Calculated properties

Ba3Rh2RuO9 (R3m, rhombohedral), (10-11) facet, Ba termination above O, 2 O and Rh and, on the other side, BaO termination above Ba, O, 2 O and Ru
functional: r²SCAN
mean specific surface energy: 0.83 J m⁻²
average isotropic surface stress (positive = tensile): 0.4 N/m

Ba4Bi2O (I4mm, tetragonal), (103) facet, Bi termination above 2 Ba and, on the other side, Ba termination above O
functional: r2SCAN+rVV10
mean specific surface energy: 0.77 J m⁻²
offset of occupied surface levels above the VB edge: 0.34 eV
lowest empty surface level below the bottom of the conduction band: 0.42 eV
average isotropic surface stress (positive = tensile): 0.2 N/m

Ba7Ge6 (Pnma, orthorhombic), (010) facet, BaGe2 termination above Ba and, on the other side, Ba termination above Ba and Ge
functional: r²SCAN
mean specific surface energy: 0.63 J m⁻²
average isotropic surface stress (positive = tensile): 0.5 N/m

NiAs-type palladium antimonide, (0001) facet, Pd termination above Sb and, on the other side, Sb termination above Pd
functional: r²SCAN
mean specific surface energy: 1.02 J m⁻²
average isotropic surface stress (positive = tensile): 1.8 N/m

ordered Hg0.5Cd0.5S (R3m, rhombohedral), (10-14) facet, a half layer of HgCd termination above 2 S
functional: r2SCAN+rVV10
mean specific surface energy: 0.51 J m⁻²
average isotropic surface stress (positive = tensile): 0.0 N/m

Li2MgBr4 (Cmmm, orthorhombic), (010) facet, Br termination above 2 Li and, on the other side, MgBr2 termination above Br
functional: r²SCAN
mean specific surface energy: 0.18 J m⁻²
offset of occupied surface levels above the VB edge: 0.18 eV
lowest empty surface level below the bottom of the conduction band: 0.12 eV
average isotropic surface stress (positive = tensile): 0.4 N/m

NiCo2S4 (nickel cobalt sulfide) (Fd-3m, cubic), (100) facet, a half layer of Ni termination above 2 S
functional: r²SCAN
mean specific surface energy: 0.92 J m⁻²
average isotropic surface stress (positive = tensile): 0.1 N/m

kappa-phase Zr9Mo4O3, (10-10) facet, 2 Zr termination above 2 Zr and 4 O and, on the other side, Zr4Mo termination above 2 Mo
functional: r²SCAN
mean specific surface energy: 1.91 J m⁻²
average isotropic surface stress (positive = tensile): 2.4 N/m

MnGaAl (P42/mmc, tetragonal), (101) facet, Mn termination above 2 Al and, on the other side, 2 Ga termination above Mn
functional: r²SCAN
mean specific surface energy: 1.70 J m⁻²
average isotropic surface stress (positive = tensile): -0.1 N/m

HfCrC (P-62m, hexagonal), (0001) facet, Hf3C termination above Cr3C2 and, on the other side, Cr3C2 termination above Hf3C
functional: r²SCAN
mean specific surface energy: 2.27 J m⁻²
average isotropic surface stress (positive = tensile): 5.6 N/m

Co2Ir3 (R-3m, rhombohedral), (10-11) facet, Co termination above Co and, on the other side, Ir termination above Ir and Ir
functional: r²SCAN
mean specific surface energy: 2.77 J m⁻²
average isotropic surface stress (positive = tensile): 1.6 N/m

LiSmGe (P-62m, hexagonal), (0001) facet, Sm3Ge termination above Li3Ge2 and, on the other side, Li3Ge2 termination above Sm3Ge
functional: r²SCAN
mean specific surface energy: 1.44 J m⁻²
average isotropic surface stress (positive = tensile): 0.4 N/m

Sr7Zr(BO3)6 (R-3), (10-11) surface, ending in Sr over O and, on the other side, ending in BO over O
functional: r²SCAN
mean specific surface energy: 0.94 J m⁻²
offset of occupied surface levels above the VB edge: 0.64 eV
average isotropic surface stress (positive = tensile): 0.3 N/m

Y3ScO6 (Ia-3, cubic), (110) facet, YO3 termination above 2 Y and, on the other side, YO2 termination above Sc2O2
functional: r²SCAN
mean specific surface energy: 1.31 J m⁻²
offset of occupied surface levels above the VB edge: 0.39 eV
lowest empty surface level below the bottom of the conduction band: 0.68 eV
average isotropic surface stress (positive = tensile): 0.4 N/m

AgCu3F9 (P21/m, monoclinic), (001) facet, Ag termination above 2 F and, on the other side, F termination above Cu2F
functional: r²SCAN
mean specific surface energy: 0.50 J m⁻²
average isotropic surface stress (positive = tensile): 0.2 N/m

Mn3FeCo4 (P4/mmm, tetragonal), (101) facet, Fe termination above Co and, on the other side, Co termination above Mn, Co, Mn, Co and Mn
functional: r²SCAN
mean specific surface energy: 2.49 J m⁻²
average isotropic surface stress (positive = tensile): 1.2 N/m

Cu2ZnSiTe2Se2 (C2, monoclinic), (001) facet, a half layer of Zn termination above Te
functional: r²SCAN
mean specific surface energy: 0.42 J m⁻²
average isotropic surface stress (positive = tensile): 0.2 N/m

L12 HoAl3, (110) facet, 2 Al termination above HoAl and, on the other side, HoAl termination above 2 Al
functional: r²SCAN
mean specific surface energy: 1.50 J m⁻²
average isotropic surface stress (positive = tensile): 0.9 N/m

MgRuO4 (Pnc2, orthorhombic), (001) facet, 2 O termination above Mg and, on the other side, 2 O termination above Ru
functional: r²SCAN
mean specific surface energy: 0.98 J m⁻²
average isotropic surface stress (positive = tensile): -0.4 N/m

WMo2Se2S4 (P3m1), (0001) surface, ending in Se over Mo, Se, S and W and, on the other side, ending in S over Mo, S and S
functional: r2SCAN+rVV10
mean specific surface energy: 0.20 J m⁻²
cleavage energy Ecl: 24.8 meV/Å^2
average isotropic surface stress (positive = tensile): 0.0 N/m

BaMgNiF6 (P-31c, trigonal), (10-11) facet, F termination above F and Ni and, on the other side, F termination above F and Mg
functional: r2SCAN+U
mean specific surface energy: 0.71 J m⁻²
offset of occupied surface levels above the VB edge: 0.30 eV
lowest empty surface level below the bottom of the conduction band: 1.21 eV
average isotropic surface stress (positive = tensile): 0.4 N/m

CuMg2GaS4 (I-42m), (001) surface, ending in half a plane of CuGa over 2 S
functional: r²SCAN
mean specific surface energy: 0.99 J m⁻²
lowest empty surface level below the bottom of the conduction band: 0.55 eV
average isotropic surface stress (positive = tensile): -0.1 N/m

LaNi3In6 (Pmmn, orthorhombic), (001) facet, a half layer of La termination above 2 In and, on the other side, a half layer of La termination above In
functional: r²SCAN
mean specific surface energy: 1.08 J m⁻²
average isotropic surface stress (positive = tensile): 0.9 N/m

TaWTe4 (Cm), (401) surface, ending in Te (out of TaTe) over W (out of WTe) and Te and, on the other side, ending in Te (out of WTe) over Ta (out of TaTe) and Te
functional: r2SCAN+rVV10
mean specific surface energy: 0.42 J m⁻²
average isotropic surface stress (positive = tensile): 0.9 N/m

Y2AlGe3 (Pnma, orthorhombic), (001) facet, Y termination above Al and, on the other side, Ge termination above Ge and Y
functional: r²SCAN
mean specific surface energy: 0.97 J m⁻²
average isotropic surface stress (positive = tensile): 2.0 N/m

TbIrSi (Pnma, orthorhombic), (100) facet, 2 Tb termination above Ir and, on the other side, Ir termination above Si
functional: r²SCAN
mean specific surface energy: 1.83 J m⁻²
average isotropic surface stress (positive = tensile): 2.3 N/m

HfNiPtCu (I-4m2), (101) surface, ending in half a plane of Ni over Cu and, on the other side, ending in half a plane of Ni over Hf
functional: r²SCAN
mean specific surface energy: 2.35 J m⁻²
average isotropic surface stress (positive = tensile): 1.5 N/m

Sc3Se (Cmcm, orthorhombic), (001) facet, ScSe termination above Sc and, on the other side, Sc termination above Sc
functional: r²SCAN
mean specific surface energy: 1.17 J m⁻²
average isotropic surface stress (positive = tensile): 0.9 N/m

C15 LaMg2, (111) facet, La termination above Mg and, on the other side, 3 Mg termination above La
functional: r²SCAN
mean specific surface energy: 0.90 J m⁻²
average isotropic surface stress (positive = tensile): 0.7 N/m

Mg2ScCr3S8 (R-3m, rhombohedral), (01-12) facet, a half layer of Mg termination above 2 S and, on the other side, a half layer of Mg termination above S
functional: r²SCAN
mean specific surface energy: 0.67 J m⁻²
offset of occupied surface levels above the VB edge: 0.32 eV
lowest empty surface level below the bottom of the conduction band: 0.37 eV
average isotropic surface stress (positive = tensile): 1.3 N/m

CrIr3 (Pm-3m, cubic), (110) facet, CrIr termination above 2 Ir and, on the other side, 2 Ir termination above CrIr
functional: r²SCAN
mean specific surface energy: 3.06 J m⁻²
average isotropic surface stress (positive = tensile): 2.1 N/m

Cu2MgSiS4 (I-42m, tetragonal), (103) facet, Cu termination above S and, on the other side, S termination above Si
functional: r²SCAN
mean specific surface energy: 0.63 J m⁻²
offset of occupied surface levels above the VB edge: 0.12 eV
lowest empty surface level below the bottom of the conduction band: 0.65 eV
average isotropic surface stress (positive = tensile): 0.2 N/m